DFT results

crystal & space group & system & theory & remark & result \\
\hline
tetragonal barium calcium telluride BaCaTe$_4$ (100) & P4/nbm, No. 125 & 6.9 Å film & HSE06 & - & average nearest-neighbor distance 2.962 Å; film thickness (nucleus to nucleus) 5.739 Å; minimum nearest-neighbour distance 2.777 Å \\
TiCoGe & Pnma & Si substituting for Ge, 1 in 8 & BEEF-vdW & - & DOS within ~0.4 eV of E$_F$ 0.812 states/eV per atom \\
SrIr2Ge2 & I4/mmm & (100) surface, 6.3 Å film & HSE06 & - & vacuum work function 3.88 eV \\
rhombohedral Mg-Pd-Ga compound MgPd$_6$Ga$_8$ (10-11) & R-3, No. 148 & 11.8 Å film & rev-vdW-DF2 & doubtful: it includes the strain energy of another functional's geometry & γ$_{surf}$ 1.30 J/m^2 \\